Formula  Symmetry  Case  Method  Remark  Density of states within about 0.2 eV of the Fermi level [states/eV per atom]
ZrTiN  C2/m  (001) surface, 14.8 Å film  DFT-PBEsol  -  0.947
(0001) trigonal Mg2ScPd2 surface  P-3m1  11.0 Å thick film  DFT-HSE06  doubtful  0.491
Pd2In3  P-3m1  (11-20) surface, 9.1 Å film  DFT-PBEsol  -  0.403
Au2InSn  -  film with its surfaces parallel to the (11-20) planes, slab thickness of about 8 Å, indexed in the ordered cell, In atoms nearest the surface replaced with Ag  DFT-PBEsol  -  0.367
TaH2 (tantalum dihydride)  -  film with its surfaces parallel to the (111) planes, t ≈ 10 Å, outermost H atoms replaced with O  DFT-HSE06  doubtful: the average over energy may be far from the value at the Fermi level itself, and can even change the other way  0.389
NiCuAl  Cmcm  -  DFT (LDA)  -  0.303
MgAg2Cu  -  film with its surfaces parallel to the (100) planes, thickness ≈ 10 Å, indexed as {110} in the underlying tetragonal cell  mBEEF  -  0.332
(100) tetragonal Hf5N4 surface  I4/m  3.5 Å thick film  BEEF-vdW  -  0.688